Computed values

With band alignment (HSE06, as a correction to r2SCAN), we obtain for Th2B2O7 (0 1 0) (P-1) (against: SiC) a ΔE_c vs cubic SiC (HSE06) of 3.22 eV, a valence-band discontinuity ΔE_v seen by holes from cubic SiC (HSE06 hybrid functional) of 0.90 eV and a lowest carrier injection barrier from cubic-phase SiC calculated with HSE06 for the lowest-energy facet of 0.90 eV.

Calculations on MgHfTa2O8 (0 1 0) (C2/c) (against: SiC) with band alignment (HSE06, as a correction to r2SCAN) yield a ΔE_c vs cubic SiC (HSE06) of 1.83 eV, a valence-band discontinuity ΔE_v seen by holes from cubic SiC (HSE06 hybrid functional) of 1.86 eV and a lowest carrier injection barrier from cubic-phase SiC calculated with HSE06 for the lowest-energy facet of 1.83 eV.